Simulation summary

According to LAK on r²SCAN geometries, an O atom (bonded to 3 In and 1 Zn; 3.77 Å from the defect) at an O vacancy holding one H (charge +1; as H on metal; the missing O was bonded to 2 Ga and 1 Zn; nearest metals Ga at 1.8 Å, Ga at 2.0 Å, Zn at 2.7 Å, Zn at 2.9 Å and Zn at 3.2 Å) in InGaZnO4 quenched into the amorphous state at 3 K ps⁻¹ (remark: such values missed their lab check; a learned potential made the glass; the sign means little, as η is near 1) has a C_Q (e²qQ/h) of ¹⁷O of 2.10 MHz.

At the transition-state theory on r²SCAN+rVV10 level, the reaction O-H* + SiCl4 → O-SiCl3* + HCl (first ligand exchange) on hydroxylated α-cristobalite SiO2(101) with 4.9 single silanols per nm² (1.63 nm² surface cell) (remark: this method missed its lab check on barriers) shows a log10(rate/s⁻¹) per free site from the gas at 1 Torr, 100 °C of -6.0, a log10(rate/s⁻¹) per free site from the gas at 1 Torr, 200 °C of -4.6, a log10(rate/s⁻¹) per free site from the gas at 1 Torr, 300 °C of -3.7, a log10(rate/s⁻¹) per free site from the gas at 1 Torr, 400 °C of -3.0, a log10[k(100 °C)/s⁻¹], starting from the adsorbed state of 0.0 and a log10[k(200 °C)/s⁻¹], starting from the adsorbed state of 2.4.

According to RPBE//r²SCAN+rVV10, the reaction Hf(PEt3)2* + 4 Cl* → Hf vacancy + HfCl4(PEt3)2(g) at a top Hf atom (originally bonded to 4 O and 3 Cl) on chlorinated m-HfO2(-111) with 9.2 Cl/nm² (1.31 nm² surface cell) (remark: not checked against measurements; crowded by its periodic images; includes the strain of a crowded layer; may include a rearrangement of the surface) has an energy to desorb the etch product of -0.70 eV.

At the r²SCAN+rVV10 level, the reaction Ru(tmm)(CO)3 → Ru(tmm)(CO)2* + CO* (Ru(tmm)(CO)3 = tricarbonyl(trimethylenemethane)ruthenium) at a full inhibitor layer of butylamine (bound by BuNH2 → C4H10N* + ½ H2; 2.5 per nm²) on bare ruthenium(0001) (1.57 nm² supercell) (remark: not checked against measurements; the inhibitors move aside, over an unknown barrier) shows a ΔE_rxn (separated reactants → adsorbed products) of -3.54 eV.